First-principles data

(110) AuNiTi surface (space group #129), spin-unpolarized by r²SCAN+rVV10 → surface energy 1.91 J/m²